Simulation summary

We ran DFT (PBEsol) on cubic W1 Zn3 (space group Pm-3m) and found that its mass density is 11.42 g/cm³, its average nearest-neighbor distance is 2.693 angstrom, its a-axis length is 3.809 angstrom and its mean bond length between the W site and its 12 nearest neighbours is 2.693 angstrom.

When Sr2ZrSnO6 (space group I4/m) is calculated with DFT (PBE), the mass density is 5.734 g/cm³, the average nearest-neighbor distance is 2.192 angstrom, the a-axis length is 5.784 angstrom, the cell parameter along the c axis is 8.330 angstrom and the mean bond length between the Zr site and its 6 nearest neighbours is 2.095 angstrom.